Q: What does rev-vdW-DF2 give for F adatom overlayer on Rh(111) (in-plane cell area 1.01 nm²) (remark: the surface itself rearranges)?
A: The work function at a coverage of 17.9 per nm² is 8.56 eV and the Δq_Bader per adsorbate (mean, negative for electron gain) at 17.9 nm⁻² is -0.45 e.

Q: What does DFT-r2SCAN give for a free-standing 2.95 nm thick (110) film of RuAl (Pm-3m) (14 atomic layers, with 7.9 F atoms/nm² adsorbed in an ordered layer on the top face) (remark: this method missed its lab check on elements' work functions; magnetic here, unlike the bulk, perhaps spuriously)?
A: The (Φ_top + Φ_bottom)/2 is 4.90 eV.

Task: estimate the r²SCAN+rVV10 result for O adsorbed on clean cubic TaN(100), coverage 15.6 nm⁻² (surface area of 0.77 nm² per cell) (remark: a rebuilt layer, which a real surface needn't reach; r2SCAN+rVV10's magnetism here may be an artefact; the slab may be too thin; the starting surface has a lower form).
Answer: electronic work function 6.02 eV and work function change upon surface modification 2.90 eV

Task: estimate the RPBE on rescaled r²SCAN geometries result for a free-standing 0.44 nm thick (11-20) film of WC (P-6m2) (3 atomic layers) (remark: this method missed its lab check on elements' work functions).
Answer: workfunction ϕ 4.43 eV

Task: estimate the RPBE//r²SCAN+rVV10 result for initially bare Ru(0001), after adsorbing 11.9 Br per nm² (0.76 nm² cell) (remark: a rebuilt layer, which a real surface needn't reach; r2SCAN+rVV10 missed its lab check on level shifts).
Answer: electronic work function 5.79 eV and work function change upon surface modification 0.99 eV

Q: What does RPBE on rescaled r²SCAN geometries give for a freestanding 0.75-nm-diameter nanowire oriented along the [100] direction of cubic Cu (Fm-3m, cubic) (14 atoms per period) (remark: this method missed its lab check on elements' work functions)?
A: The workfunction ϕ is 3.94 eV.

Q: What does r²SCAN+rVV10 give for an Au(100) substrate with a pseudomorphic Co coating (θ = 1 ML)?
A: The electronic work function (EWF) is 4.34 eV, the nearest-neighbor distance from the first layer to substrate Au is 2.64 Å, the QTAIM (Bader) charge per atom of the first layer is 0.34 e, the size of the outermost atomic layer's Hirshfeld spin moment, per atom is 1.99 μ_B and the d-band centre of the outermost atomic layer, referenced to the Fermi energy is -1.18 eV.

Task: estimate the rev-vdW-DF2 result for an adlayer of CO on Ir(111) (1.03 nm² cell).
Answer: work function at a coverage of 7.8 per nm² 6.23 eV, Δq_Bader per adsorbate (mean, negative for electron gain) at 7.8 nm⁻² -0.12 e, work function at a coverage of 9.7 per nm² 6.28 eV, Δq_Bader per adsorbate (mean, negative for electron gain) at 9.7 nm⁻² -0.12 e, work function at a coverage of 11.6 per nm² 6.40 eV and Δq_Bader per adsorbate (mean, negative for electron gain) at 11.6 nm⁻² -0.13 e

Q: What does r²SCAN+rVV10 give for a cobalt film strained to the in-plane lattice constant of bare MgO(100) (θ = 1 ML)?
A: The electronic work function (EWF) is 4.73 eV, the nearest-neighbor distance from the first layer to substrate O is 2.15 Å, the QTAIM (Bader) charge per atom of the first layer is -0.06 e, the size of the outermost atomic layer's Hirshfeld spin moment, per atom is 2.14 μ_B and the d-band centre of the outermost atomic layer, referenced to the Fermi energy is -1.04 eV.

Task: estimate the rev-vdW-DF2 result for NH2-covered Al-terminated γ-TiAl(110) (in-plane cell area 1.37 nm²) (remark: the surface itself rearranges; at best metastable in rev-vdW-DF2).
Answer: work function at a coverage of 13.1 per nm² 2.44 eV, Δq_Bader per adsorbate (mean, negative for electron gain) at 13.1 nm⁻² -0.87 e, work function at a coverage of 16.1 per nm² 2.27 eV and Δq_Bader per adsorbate (mean, negative for electron gain) at 16.1 nm⁻² -0.92 e

Q: What does r²SCAN+rVV10 give for a pseudomorphic Mo overlayer on single-layer WSe2 (3 monolayers)?
A: The electronic work function (EWF) is 3.90 eV, the nearest-neighbor distance from the first layer to substrate Se is 2.60 Å, the QTAIM (Bader) charge per atom of the first layer is 0.17 e, the size of the outermost atomic layer's Hirshfeld spin moment, per atom is 0.00 μ_B and the d-band centre of the outermost atomic layer, referenced to the Fermi energy is 0.15 eV.

Q: What does rev-vdW-DF2 give for an adlayer of atomic Cl on Co/Si-terminated CoSi(100) (1.17 nm² cell)?
A: The work function at a coverage of 0.9 per nm² is 4.94 eV, the Δq_Bader per adsorbate (mean, negative for electron gain) at 0.9 nm⁻² is -0.65 e, the work function at a coverage of 3.4 per nm² is 5.38 eV, the Δq_Bader per adsorbate (mean, negative for electron gain) at 3.4 nm⁻² is -0.63 e, the work function at a coverage of 5.1 per nm² is 5.61 eV and the Δq_Bader per adsorbate (mean, negative for electron gain) at 5.1 nm⁻² is -0.62 e.

Task: estimate the rev-vdW-DF2 result for iodine adatom layer on the silicon-terminated TaSi2(10-12) surface (in-plane cell area 1.53 nm²) (remark: the surface itself rearranges).
Answer: work function at a coverage of 7.9 per nm² 4.93 eV and Δq_Bader per adsorbate (mean, negative for electron gain) at 7.9 nm⁻² -0.37 e

Task: estimate the r²SCAN+rVV10 result for an Pd(110) substrate with a pseudomorphic Pt coating (θ = 1 ML) (remark: the program warned about an electronic state; the slab's magnetism may be an artefact).
Answer: electronic work function (EWF) 5.33 eV, nearest-neighbor distance from the first layer to substrate Pd 2.67 Å, QTAIM (Bader) charge per atom of the first layer -0.14 e, size of the outermost atomic layer's Hirshfeld spin moment, per atom 0.61 μ_B and d-band centre of the outermost atomic layer, referenced to the Fermi energy -2.14 eV

Q: What does r²SCAN+rVV10 give for an V(100) substrate with a pseudomorphic Ru coating (3 monolayers) (remark: the slab's magnetism may be an artefact)?
A: The electronic work function (EWF) is 4.59 eV, the nearest-neighbor distance from the first layer to substrate V is 2.50 Å, the QTAIM (Bader) charge per atom of the first layer is -0.78 e, the size of the outermost atomic layer's Hirshfeld spin moment, per atom is 1.12 μ_B and the d-band centre of the outermost atomic layer, referenced to the Fermi energy is -1.45 eV.

Q: What does DFT-r2SCAN give for a freestanding 1.15-nm-diameter nanowire oriented along the [110] direction of cubic NiAl (Pm-3m, cubic) (wire stoichiometry Al18Ni18, 36 atoms in the 1D unit cell) (remark: this method missed its lab check on elements' work functions; magnetic here, unlike the bulk, perhaps spuriously)?
A: The workfunction ϕ is 4.48 eV.

Task: estimate the r²SCAN+rVV10 result for an Mg(0001) substrate with a pseudomorphic V coating (2 monolayers).
Answer: electronic work function (EWF) 3.50 eV, nearest-neighbor distance from the first layer to substrate Mg 3.00 Å, size of the outermost atomic layer's Hirshfeld spin moment, per atom 2.32 μ_B and d-band centre of the outermost atomic layer, referenced to the Fermi energy 1.07 eV

Task: estimate the PBEsol on rescaled r²SCAN geometries result for a freestanding 3.07-nm-thick (111)-oriented thin film of cubic CoSi2 (Fm-3m, cubic) (30 atomic layers thick, terminated on each side by Si 0.77 Å above the next Co plane before relaxation, ordered top-side N adsorption at 8.2×10¹⁴ atoms/cm²) (remark: this method missed its lab check on elements' work functions).
Answer: (Φ_top + Φ_bottom)/2 5.34 eV

Q: What does r²SCAN+rVV10 give for pseudomorphic Nb on Al(100) (1 monolayer)?
A: The electronic work function (EWF) is 5.16 eV, the nearest-neighbor distance from the first layer to substrate Al is 2.79 Å, the size of the outermost atomic layer's Hirshfeld spin moment, per atom is 0.00 μ_B and the d-band centre of the outermost atomic layer, referenced to the Fermi energy is 0.71 eV.

Q: What does r²SCAN on rescaled PBEsol geometries give for a freestanding 0.74-nm-diameter nanowire oriented along the [110] direction of cubic Pt (Fm-3m, cubic) (8 atoms per period) (remark: this method missed its lab check on elements' work functions)?
A: The workfunction ϕ is 5.41 eV.

Q: What does r²SCAN+rVV10 give for single-atom K on a suspended graphene sheet with a 4N-substituted divacancy rim (relaxed adsorbed position, 70 atoms per periodic cell of the sheet)?
A: The work function of the atom-bearing side is 3.34 eV.

Task: estimate the r²SCAN+rVV10 result for one Ru atom adsorbed on freestanding graphene with an SW defect (relaxed adsorbed position, 72 atoms per periodic cell of the sheet).
Answer: work function of the atom-bearing side 4.28 eV

Q: What does rev-vdW-DF2 give for an adlayer of atomic Si on Si-terminated ZrSi2(021) (axes c < a < b) (in-plane cell area 0.92 nm²) (remark: lies above a mixture of thinner and denser layers in rev-vdW-DF2)?
A: The work function at a coverage of 13.1 per nm² is 4.67 eV and the Δq_Bader per adsorbate (mean, negative for electron gain) at 13.1 nm⁻² is -0.07 e.

Task: estimate the rev-vdW-DF2 result for surface-bound AlCl on the (110) facet of molybdenum (in-plane cell area 1.12 nm²).
Answer: work function at a coverage of 10.7 per nm² 4.97 eV, Δq_Bader per adsorbate (mean, negative for electron gain) at 10.7 nm⁻² 0.39 e, work function at a coverage of 11.6 per nm² 5.14 eV, Δq_Bader per adsorbate (mean, negative for electron gain) at 11.6 nm⁻² 0.33 e, work function at a coverage of 12.5 per nm² 5.29 eV and Δq_Bader per adsorbate (mean, negative for electron gain) at 12.5 nm⁻² 0.39 e